Simulation summary

crystal; symmetry; method; result
Sr₂MnRuO₆; P4/mcc; DFT (r2SCAN); "current spin polarization along the optimal direction 0.0 %; maximum altermagnetic spin splitting 0.00 eV; average altermagnetic spin splitting 0.000 eV; E(lowest non-altermagnetic order) − E(lowest altermagnetic order) -63.1 meV per magnetic atom"
BaCuScSe₃; Cmcm; DFT (r2SCAN); computed minimum direct band gap 1.09 eV